Task: estimate the PET-OMAD-S (machine-learned potential) result for Li2ZrF6 [P-31m].
Answer: VRH shear modulus G 36.41 GPa, VRH Young's modulus 90.41 GPa, elastic stiffness c11 97.33 GPa, elastic stiffness c12 28.71 GPa, elastic stiffness c13 41.31 GPa and elastic stiffness c33 111.7 GPa

Task: estimate the Stillinger-Weber (force field) result for Hg3 S2 Se2 Zn1 [P3m1, No. 156].
Answer: VRH shear modulus G 23.96 GPa, VRH Young's modulus 64.03 GPa, elastic stiffness c11 98.76 GPa, elastic stiffness c12 51.24 GPa, elastic stiffness c13 45.28 GPa and elastic stiffness c33 104.6 GPa

Task: estimate the SevenNet-0 (machine-learned potential) result for Cd4ZnS4Se [R3m].
Answer: VRH shear modulus G 13.94 GPa, VRH Young's modulus 38.43 GPa, elastic stiffness c11 76.31 GPa, elastic stiffness c12 42.65 GPa, elastic stiffness c13 37.59 GPa and elastic stiffness c33 84.43 GPa

Task: estimate the PET-OMAD-S (machine-learned potential) result for Au1 Ga1 Pd1 Pt1 [P4mm, No. 99].
Answer: VRH shear modulus G 46.34 GPa, VRH Young's modulus 128.1 GPa, elastic stiffness c11 243.5 GPa, elastic stiffness c12 140.6 GPa, elastic stiffness c13 159.6 GPa and elastic stiffness c33 216.6 GPa

Task: estimate the PET-OMat-S (machine-learned potential) result for Nb2CoNiSi2 [R-3m].
Answer: VRH shear modulus G 49.63 GPa, VRH Young's modulus 134.8 GPa, elastic stiffness c11 219.3 GPa, elastic stiffness c12 120.9 GPa, elastic stiffness c13 134.5 GPa and elastic stiffness c33 210.9 GPa

Q: What does PET-OMat-S (machine-learned potential) give for Cd2Hg4S5Se [P3m1]?
A: The VRH shear modulus G is 16.24 GPa, the VRH Young's modulus is 43.82 GPa, the elastic stiffness c11 is 71.43 GPa, the elastic stiffness c12 is 41.09 GPa, the elastic stiffness c13 is 32.27 GPa and the elastic stiffness c33 is 82.12 GPa.

Q: What does r2SCAN+D3(BJ) give for C22H12O4 [P-1, No. 2]?
A: The VRH shear modulus G is 5.41 GPa, the VRH Young's modulus is 14.10 GPa and the Poisson's ratio (Hill) is 0.303.

Q: What does r2SCAN give for Cs1 Gd4 Rb3 Se8 [R-3m, No. 166]?
A: The VRH shear modulus G is 23.00 GPa, the VRH Young's modulus is 57.36 GPa, the elastic stiffness c11 is 72.39 GPa, the elastic stiffness c12 is 20.07 GPa, the elastic stiffness c13 is 22.01 GPa and the elastic stiffness c33 is 67.00 GPa.

Q: What does SevenNet-l3i5+D3(BJ) (machine-learned potential) give for NaBiSn2O6 [P4/mmm]?
A: The VRH shear modulus G is 71.73 GPa, the VRH Young's modulus is 186.1 GPa, the elastic stiffness c11 is 267.6 GPa, the elastic stiffness c12 is 82.61 GPa, the elastic stiffness c13 is 95.52 GPa and the elastic stiffness c33 is 296.5 GPa.

Q: What does MACE-MPA-0 (machine-learned potential) give for Au7 In2 Ni2 [Immm, No. 71]?
A: The VRH shear modulus G is 22.54 GPa, the VRH Young's modulus is 63.35 GPa, the Poisson's ratio (Hill) is 0.406, the polycrystalline P-wave velocity is 3.144 km s⁻¹, the transverse wave speed cT in a polycrystalline solid is 1.253 km s⁻¹ and the ΘD (elastic) is 160.8 K.

Task: estimate the PET-OMat-S (machine-learned potential) result for Cu4 Ga1 Mg3 [I4/mmm, No. 139].
Answer: VRH shear modulus G 35.16 GPa, VRH Young's modulus 91.70 GPa, elastic stiffness c11 146.9 GPa, elastic stiffness c12 20.61 GPa, elastic stiffness c13 68.49 GPa and elastic stiffness c33 93.27 GPa

Q: What does SevenNet-0 (machine-learned potential) give for BeNa2GeO4 [I-4] (on the lattice of BeAg2GeO4)?
A: The VRH shear modulus G is 40.24 GPa, the VRH Young's modulus is 101.4 GPa, the elastic stiffness c11 is 135.8 GPa, the elastic stiffness c12 is 36.36 GPa, the elastic stiffness c13 is 54.52 GPa and the elastic stiffness c33 is 81.17 GPa.

Task: estimate the PET-MAD-S 1.6 (machine-learned potential) result for Au8 Mg1 Zn2 [C2/m, No. 12] (with the lattice vectors of Au8Zn2Ga).
Answer: VRH shear modulus G 14.03 GPa, VRH Young's modulus 39.81 GPa, Poisson's ratio (Hill) 0.419, polycrystalline P-wave velocity 2.567 km s⁻¹, transverse wave speed cT in a polycrystalline solid 0.959 km s⁻¹ and ΘD (elastic) 125.7 K

Q: What does PET-MAD-S 1.6 (machine-learned potential) give for Cd1 Mg2 Sn1 Te4 [I-4, No. 82]?
A: The VRH shear modulus G is 3.78 GPa, the VRH Young's modulus is 10.94 GPa, the elastic stiffness c11 is 42.03 GPa, the elastic stiffness c12 is 30.12 GPa, the elastic stiffness c13 is 30.16 GPa and the elastic stiffness c33 is 40.44 GPa.

Q: What does PET-MAD-S 1.6+D3(BJ) (machine-learned potential) give for As2S2Se [R-3m]?
A: The VRH shear modulus G is 20.64 GPa, the VRH Young's modulus is 52.71 GPa, the elastic stiffness c11 is 93.95 GPa, the elastic stiffness c12 is 43.26 GPa, the elastic stiffness c13 is 20.72 GPa and the elastic stiffness c33 is 40.19 GPa.

Task: estimate the MACE-MPA-0 (machine-learned potential) result for PbMg5Se6 [C2/m].
Answer: VRH shear modulus G 34.22 GPa, VRH Young's modulus 85.79 GPa, Poisson's ratio (Hill) 0.253, polycrystalline P-wave velocity 4.581 km s⁻¹, transverse wave speed cT in a polycrystalline solid 2.633 km s⁻¹ and ΘD (elastic) 308.4 K